Simulation summary

crystal  symmetry  functional  result
Nb<sub>6</sub>GeSb  Pm-3, no. 200  r²SCAN  partial DOS of Nb 4d states at E<sub>F</sub> per eV and Nb atom 1.43; partial DOS of Ge 4s states at E<sub>F</sub> per eV and Ge atom 0.038; partial DOS of Ge 4p states at E<sub>F</sub> per eV and Ge atom 0.23; partial DOS of Sb 5s states at E<sub>F</sub> per eV and Sb atom 0.030; partial DOS of Sb 5p states at E<sub>F</sub> per eV and Sb atom 0.17
V<sub>8</sub>Nb<sub>3</sub>Ti  P3m1, no. 156  r²SCAN  partial DOS of Ti 3d states at E<sub>F</sub> per eV and Ti atom 1.36; partial DOS of Nb 4d states at E<sub>F</sub> per eV and Nb atom 0.66; partial DOS of V 3d states at E<sub>F</sub> per eV and V atom 1.08
Zr<sub>6</sub>CN<sub>3</sub>  R3, no. 146  r²SCAN  partial DOS of Zr 4d states at E<sub>F</sub> per eV and Zr atom 0.84; partial DOS of C 2p states at E<sub>F</sub> per eV and C atom 0.18; partial DOS of N 2p states at E<sub>F</sub> per eV and N atom 0.097
ZnIr<sub>2</sub>Mg  C2/m, no. 12  r²SCAN  partial DOS of Ir 5d states at E<sub>F</sub> per eV and Ir atom 0.51; partial DOS of Zn 3d states at E<sub>F</sub> per eV and Zn atom 0.010
Pd<sub>2</sub>La<sub>3</sub>Ge<sub>7</sub>  P2/m, no. 10  r²SCAN  partial DOS of La 5d states at E<sub>F</sub> per eV and La atom 0.39; partial DOS of La 4f states at E<sub>F</sub> per eV and La atom 0.089; partial DOS of Pd 4d states at E<sub>F</sub> per eV and Pd atom 0.16; partial DOS of Ge 4s states at E<sub>F</sub> per eV and Ge atom 0.043; partial DOS of Ge 4p states at E<sub>F</sub> per eV and Ge atom 0.27
Pd2Au4Bi3  C2/m  r²SCAN  partial DOS of Pd 4d states at E<sub>F</sub> per eV and Pd atom 0.20; partial DOS of Au 5d states at E<sub>F</sub> per eV and Au atom 0.071; partial DOS of Bi 6s states at E<sub>F</sub> per eV and Bi atom 0.032; partial DOS of Bi 6p states at E<sub>F</sub> per eV and Bi atom 0.50
V2Mo3Ru  I41/amd  r²SCAN  partial DOS of V 3d states at E<sub>F</sub> per eV and V atom 0.68; partial DOS of Mo 4d states at E<sub>F</sub> per eV and Mo atom 0.50; partial DOS of Ru 4d states at E<sub>F</sub> per eV and Ru atom 0.49
Ni15Al4Ge  P4/mmm  r²SCAN  partial DOS of Ni 3d states at E<sub>F</sub> per eV and Ni atom 0.64; partial DOS of Al 3p states at E<sub>F</sub> per eV and Al atom 0.13; partial DOS of Ge 4s states at E<sub>F</sub> per eV and Ge atom 0.030; partial DOS of Ge 4p states at E<sub>F</sub> per eV and Ge atom 0.16
Sn<sub>2</sub>Ni<sub>5</sub>Sr  Immm, no. 71  r²SCAN  partial DOS of Sr 4d states at E<sub>F</sub> per eV and Sr atom 0.44; partial DOS of Ni 3d states at E<sub>F</sub> per eV and Ni atom 0.93; partial DOS of Sn 5s states at E<sub>F</sub> per eV and Sn atom 0.056; partial DOS of Sn 5p states at E<sub>F</sub> per eV and Sn atom 0.57
BiAlAu<sub>6</sub>  P4/mmm, no. 123  r²SCAN  partial DOS of Au 5d states at E<sub>F</sub> per eV and Au atom 0.10; partial DOS of Al 3p states at E<sub>F</sub> per eV and Al atom 0.46; partial DOS of Bi 6s states at E<sub>F</sub> per eV and Bi atom 0.010; partial DOS of Bi 6p states at E<sub>F</sub> per eV and Bi atom 0.76
PtNa<sub>6</sub>Ge<sub>2</sub>  R-3m, no. 166  r²SCAN  partial DOS of Pt 5d states at E<sub>F</sub> per eV and Pt atom 0.33; partial DOS of Ge 4s states at E<sub>F</sub> per eV and Ge atom 0.016; partial DOS of Ge 4p states at E<sub>F</sub> per eV and Ge atom 0.52
SrAs2  P21/m  r2SCAN+rVV10  partial DOS of Sr 4d states at E<sub>F</sub> per eV and Sr atom 0.021; partial DOS of As 4s states at E<sub>F</sub> per eV and As atom 0.007; partial DOS of As 4p states at E<sub>F</sub> per eV and As atom 0.053
Cr<sub>4</sub>InAgTe<sub>8</sub>  F-43m, no. 216  r2SCAN+rVV10  partial DOS of Ag 4d states at E<sub>F</sub> per eV and Ag atom 0.012; partial DOS of In 5s states at E<sub>F</sub> per eV and In atom 0.011; partial DOS of In 5p states at E<sub>F</sub> per eV and In atom 0.008; partial DOS of Cr 3d states at E<sub>F</sub> per eV and Cr atom 0.011; partial DOS of Te 5s states at E<sub>F</sub> per eV and Te atom 0.001; partial DOS of Te 5p states at E<sub>F</sub> per eV and Te atom 0.045
Rh<sub>2</sub>SbTe<sub>2</sub>  P6<sub>3</sub>/mmc, no. 194  r2SCAN+rVV10  partial DOS of Rh 4d states at E<sub>F</sub> per eV and Rh atom 0.36; partial DOS of Sb 5s states at E<sub>F</sub> per eV and Sb atom 0.015; partial DOS of Sb 5p states at E<sub>F</sub> per eV and Sb atom 0.27; partial DOS of Te 5s states at E<sub>F</sub> per eV and Te atom 0.020; partial DOS of Te 5p states at E<sub>F</sub> per eV and Te atom 0.42
GaRu<sub>2</sub>Sc<sub>2</sub>  P4/mbm, no. 127  r²SCAN  partial DOS of Sc 3d states at E<sub>F</sub> per eV and Sc atom 0.33; partial DOS of Ru 4d states at E<sub>F</sub> per eV and Ru atom 0.31; partial DOS of Ga 4s states at E<sub>F</sub> per eV and Ga atom 0.013; partial DOS of Ga 4p states at E<sub>F</sub> per eV and Ga atom 0.25
In<sub>2</sub>AgY  P4/mmm, no. 123  r²SCAN  partial DOS of Y 4d states at E<sub>F</sub> per eV and Y atom 1.12; partial DOS of Ag 4d states at E<sub>F</sub> per eV and Ag atom 0.11; partial DOS of In 5s states at E<sub>F</sub> per eV and In atom 0.042; partial DOS of In 5p states at E<sub>F</sub> per eV and In atom 0.43
GaInCu<sub>2</sub>Pd<sub>2</sub>Hf<sub>2</sub>  P-4m2, no. 115  r²SCAN  partial DOS of Hf 5d states at E<sub>F</sub> per eV and Hf atom 0.73; partial DOS of Pd 4d states at E<sub>F</sub> per eV and Pd atom 0.16; partial DOS of Cu 3d states at E<sub>F</sub> per eV and Cu atom 0.12; partial DOS of In 5s states at E<sub>F</sub> per eV and In atom 0.015; partial DOS of In 5p states at E<sub>F</sub> per eV and In atom 0.21; partial DOS of Ga 4s states at E<sub>F</sub> per eV and Ga atom 0.015
Ti4NbNi5Sn5  R3m  r²SCAN  partial DOS of Ti 3d states at E<sub>F</sub> per eV and Ti atom 0.39; partial DOS of Nb 4d states at E<sub>F</sub> per eV and Nb atom 1.04; partial DOS of Ni 3d states at E<sub>F</sub> per eV and Ni atom 0.26; partial DOS of Sn 5s states at E<sub>F</sub> per eV and Sn atom 0.003; partial DOS of Sn 5p states at E<sub>F</sub> per eV and Sn atom 0.10
Os<sub>2</sub>DyK<sub>3</sub>O<sub>9</sub>  P-3m1, no. 164  r²SCAN  partial DOS of Dy 5d states at E<sub>F</sub> per eV and Dy atom 0.053; partial DOS of Os 5d states at E<sub>F</sub> per eV and Os atom 0.97; partial DOS of O 2p states at E<sub>F</sub> per eV and O atom 0.21
NiGeTe  Pmn2<sub>1</sub>, no. 31  r²SCAN  partial DOS of Ni 3d states at E<sub>F</sub> per eV and Ni atom 0.45; partial DOS of Ge 4s states at E<sub>F</sub> per eV and Ge atom 0.085; partial DOS of Ge 4p states at E<sub>F</sub> per eV and Ge atom 0.22; partial DOS of Te 5s states at E<sub>F</sub> per eV and Te atom 0.040; partial DOS of Te 5p states at E<sub>F</sub> per eV and Te atom 0.34
Al<sub>3</sub>TiC<sub>3</sub>  P6<sub>3</sub>/mmc, no. 194  r²SCAN  partial DOS of Ti 3d states at E<sub>F</sub> per eV and Ti atom 1.04; partial DOS of Al 3p states at E<sub>F</sub> per eV and Al atom 0.021; partial DOS of C 2p states at E<sub>F</sub> per eV and C atom 0.075
Zn<sub>4</sub>Ag<sub>2</sub>Ca<sub>3</sub>  C2/m, no. 12  r²SCAN  partial DOS of Ca 3d states at E<sub>F</sub> per eV and Ca atom 0.60; partial DOS of Ag 4d states at E<sub>F</sub> per eV and Ag atom 0.035; partial DOS of Zn 3d states at E<sub>F</sub> per eV and Zn atom 0.006
1T-palladium diselenide  P-3m1, no. 164  r2SCAN+rVV10  partial DOS of Pd 4d states at E<sub>F</sub> per eV and Pd atom 0.31; partial DOS of Se 4p states at E<sub>F</sub> per eV and Se atom 0.39
Rh<sub>2</sub>Sc<sub>3</sub>Y<sub>4</sub>  C2/m, no. 12  r²SCAN  partial DOS of Y 4d states at E<sub>F</sub> per eV and Y atom 0.99; partial DOS of Sc 3d states at E<sub>F</sub> per eV and Sc atom 0.77; partial DOS of Rh 4d states at E<sub>F</sub> per eV and Rh atom 0.16
PtPd<sub>4</sub>Co  C2/m, no. 12  r²SCAN  partial DOS of Co 3d states at E<sub>F</sub> per eV and Co atom 0.64; partial DOS of Pd 4d states at E<sub>F</sub> per eV and Pd atom 0.74; partial DOS of Pt 5d states at E<sub>F</sub> per eV and Pt atom 0.99
Y<sub>2</sub>SrSe<sub>3</sub>  P-3m1, no. 164  r2SCAN+rVV10  partial DOS of Sr 4d states at E<sub>F</sub> per eV and Sr atom 0.29; partial DOS of Y 4d states at E<sub>F</sub> per eV and Y atom 0.76; partial DOS of Se 4p states at E<sub>F</sub> per eV and Se atom 0.045
Ga<sub>6</sub>Pt<sub>3</sub>La<sub>2</sub>  P-62m, no. 189  r²SCAN  partial DOS of La 5d states at E<sub>F</sub> per eV and La atom 0.66; partial DOS of La 4f states at E<sub>F</sub> per eV and La atom 0.088; partial DOS of Pt 5d states at E<sub>F</sub> per eV and Pt atom 0.22; partial DOS of Ga 4s states at E<sub>F</sub> per eV and Ga atom 0.052; partial DOS of Ga 4p states at E<sub>F</sub> per eV and Ga atom 0.40
Ti<sub>5</sub>MgS<sub>10</sub>  P-1, no. 2  r²SCAN  partial DOS of Ti 3d states at E<sub>F</sub> per eV and Ti atom 1.19; partial DOS of S 3p states at E<sub>F</sub> per eV and S atom 0.11
In<sub>8</sub>Ag<sub>4</sub>La  I4/mmm, no. 139  r²SCAN  partial DOS of La 5d states at E<sub>F</sub> per eV and La atom 0.69; partial DOS of La 4f states at E<sub>F</sub> per eV and La atom 0.20; partial DOS of Ag 4d states at E<sub>F</sub> per eV and Ag atom 0.054; partial DOS of In 5s states at E<sub>F</sub> per eV and In atom 0.13; partial DOS of In 5p states at E<sub>F</sub> per eV and In atom 0.26
Zn<sub>4</sub>Zr<sub>5</sub>Hf  P4/mmm, no. 123  r²SCAN  partial DOS of Hf 5d states at E<sub>F</sub> per eV and Hf atom 0.80; partial DOS of Zr 4d states at E<sub>F</sub> per eV and Zr atom 0.72; partial DOS of Zn 3d states at E<sub>F</sub> per eV and Zn atom 0.008
NbS  P-6m2  r²SCAN  partial DOS of Nb 4d states at E<sub>F</sub> per eV and Nb atom 1.09; partial DOS of S 3p states at E<sub>F</sub> per eV and S atom 0.089
Pd4CuAs2  P4/mmm  r²SCAN  partial DOS of Pd 4d states at E<sub>F</sub> per eV and Pd atom 0.64; partial DOS of Cu 3d states at E<sub>F</sub> per eV and Cu atom 0.17; partial DOS of As 4s states at E<sub>F</sub> per eV and As atom 0.19; partial DOS of As 4p states at E<sub>F</sub> per eV and As atom 0.77